Simulation summary

Task: estimate the PET-OMAD-S (machine-learned potential) result for a freestanding sheet of ordered W<sub>0.5</sub>Mo<sub>0.5</sub>STe (+1.2% biaxial strain in its plane).
Answer: E(ε) − E(0) 3.316 meV/atom and mean normal membrane stress (tension positive) 1.376 N/m

Task: estimate the PET-MAD-S 1.6 (machine-learned potential) result for tetragonal BaO<sub>3</sub>Ti (-0.75% biaxial strain in the (100) plane).
Answer: E(ε) − E(0) 1.020 meV/atom and mean in-plane stress σ<sub>∥</sub> (positive = tensile) -1.736 GPa

Task: estimate the vdW-DF-C09 result for BiLi<sub>3</sub> in P6<sub>3</sub>/mmc, no. 194 (+1.6% uniaxial strain along [11-20]).
Answer: E(ε) − E(0) 1.124 meV/atom and uniaxial normal stress (compression negative) 1.005 GPa

Task: estimate the MACE-MPA-0 (machine-learned potential) result for ordered Hf<sub>0.25</sub>Zr<sub>0.25</sub>Ti<sub>0.5</sub>Si<sub>0.5</sub>Ge<sub>0.5</sub> in Pm, no. 6 (-2% biaxial strain in the (100) plane).
Answer: E(ε) − E(0) 11.05 meV/atom and mean in-plane stress σ<sub>∥</sub> (positive = tensile) -5.412 GPa

Task: estimate the MACE-MPA-0 (machine-learned potential) result for Al4PAs2Sb in R3m (+1% uniaxial strain along [0001], other dimensions held).
Answer: E(ε) − E(0) 0.988 meV/atom and uniaxial normal stress (compression negative) 1.305 GPa

Task: estimate the PET-OMat-S (machine-learned potential) result for B<sub>4</sub>CoFe<sub>3</sub> in Pm, no. 6 (-0.75% biaxial strain in the (001) plane).
Answer: E(ε) − E(0) 1.230 meV/atom and mean in-plane stress σ<sub>∥</sub> (positive = tensile) -3.336 GPa

Task: estimate the r2SCAN meta-GGA result for CSi<sub>5</sub>Sn<sub>2</sub> in Cmm2, no. 35 (-2.25% uniaxial strain along [010], other dimensions held).
Answer: E(ε) − E(0) 5.812 meV/atom and uniaxial normal stress (compression negative) -4.051 GPa

Q: What does GGA-PBEsol give for ScCu2GaO4 in P312 (+3% biaxial strain in the (0001) plane)?
A: The E(ε) − E(0) is 14.22 meV/atom and the mean in-plane stress σ<sub>∥</sub> (positive = tensile) is 6.413 GPa.

Task: estimate the PET-MAD-S 1.6 (machine-learned potential) result for NbO<sub>5</sub>Ta in P2/m, no. 10 (+2.4% biaxial strain in the (001) plane).
Answer: E(ε) − E(0) 2.910 meV/atom and mean in-plane stress σ<sub>∥</sub> (positive = tensile) 1.149 GPa

Task: estimate the GGA-PBE result for GeO<sub>6</sub>Si<sub>2</sub> in C2, no. 5 (-3% uniaxial strain along [100], other dimensions held).
Answer: E(ε) − E(0) 3.153 meV/atom and uniaxial normal stress (compression negative) -2.212 GPa

Task: estimate the SevenNet-l3i5 (machine-learned potential) result for KLiTe in P4/nmm, no. 129 (-2% biaxial strain in the (001) plane).
Answer: E(ε) − E(0) 2.509 meV/atom and mean in-plane stress σ<sub>∥</sub> (positive = tensile) -0.670 GPa

Task: estimate the GFN1-xTB (tight binding) result for Ga6SbAs5 in P3m1 (+4.5% biaxial strain in the (11-20) plane, other dimensions held).
Answer: E(ε) − E(0) 37.70 meV/atom and mean in-plane stress σ<sub>∥</sub> (positive = tensile) 4.876 GPa

Task: estimate the GGA-PBEsol result for O<sub>8</sub>Si<sub>3</sub>Zr in C2, no. 5 (+3% shear strain between [010] and [100]).
Answer: E(ε) − E(0) 1.135 meV/atom and tangential stress 0.709 GPa

Q: What does SevenNet-0 (machine-learned potential) give for Ge<sub>2</sub>PdPt<sub>3</sub>Si<sub>2</sub> in Pm, no. 6 (+2% biaxial strain in the (001) plane)?
A: The E(ε) − E(0) is 3.532 meV/atom and the mean in-plane stress σ<sub>∥</sub> (positive = tensile) is 1.680 GPa.

Q: What does revPBE+D3(BJ) give for CdCl2 in R-3m (+3% biaxial strain in the (0001) plane)?
A: The E(ε) − E(0) is 8.335 meV/atom and the mean in-plane stress σ<sub>∥</sub> (positive = tensile) is 1.761 GPa.

Task: estimate the PET-OMat-S+D3(BJ) (machine-learned potential) result for HLiO in P4/nmm, no. 129 (+1% biaxial strain in the (001) plane).
Answer: E(ε) − E(0) 0.523 meV/atom and mean in-plane stress σ<sub>∥</sub> (positive = tensile) 0.904 GPa

Q: What does GGA-PBEsol give for AuF<sub>4</sub>Na in I4/mcm, no. 140 (+2% biaxial strain in the (110) plane)?
A: The E(ε) − E(0) is 2.594 meV/atom and the mean in-plane stress σ<sub>∥</sub> (positive = tensile) is 1.418 GPa.

Q: What does EAM (force field) give for FeNi<sub>2</sub> in Cmmm, no. 65 (+0.75% biaxial strain in the (100) plane)?
A: The E(ε) − E(0) is 1.222 meV/atom and the mean in-plane stress σ<sub>∥</sub> (positive = tensile) is 2.390 GPa.

Q: What does GGA-PBE give for ordered Sn<sub>0.25</sub>Si<sub>0.25</sub>Ge<sub>0.5</sub> in I-42d, no. 122 (-1% uniaxial strain along [001])?
A: The E(ε) − E(0) is 0.652 meV/atom and the uniaxial normal stress (compression negative) is -0.759 GPa.

Task: estimate the GFN1-xTB (tight binding) result for anatase TiO2 in I41/amd (-0.75% biaxial strain in the (001) plane).
Answer: E(ε) − E(0) 0.774 meV/atom and mean in-plane stress σ<sub>∥</sub> (positive = tensile) -1.620 GPa

Task: estimate the PBE+D3(BJ) result for Sb2SeTe2 in R3m (+1.6% biaxial strain in the (0001) plane).
Answer: E(ε) − E(0) 3.429 meV/atom and mean in-plane stress σ<sub>∥</sub> (positive = tensile) 1.155 GPa

Task: estimate the PET-OMat-S (machine-learned potential) result for ordered Cd<sub>0.5</sub>Hg<sub>0.5</sub>S<sub>0.5</sub>Te<sub>0.5</sub> in R3m, no. 160 (+1.5% shear strain between [1-100] and [0001]).
Answer: E(ε) − E(0) 0.179 meV/atom and tangential stress 0.133 GPa

Q: What does PET-MAD-S 1.6+D3(BJ) (machine-learned potential) give for ordered Ga<sub>1.5</sub>Al<sub>0.5</sub>O<sub>3</sub> in Cm, no. 8 (-2% uniaxial strain along [010])?
A: The E(ε) − E(0) is 3.996 meV/atom and the uniaxial normal stress (compression negative) is -6.387 GPa.

Q: What does PBE+D3 give for a freestanding sheet of Al<sub>2</sub>BN<sub>3</sub> (+2% biaxial strain in its plane)?
A: The E(ε) − E(0) is 21.49 meV/atom and the mean normal membrane stress (tension positive) is 4.418 N/m.